First-principles data

(111) double perovskite TiMnLa2O6 surface
functional: r²SCAN
specific surface energy: 1.1 J/m²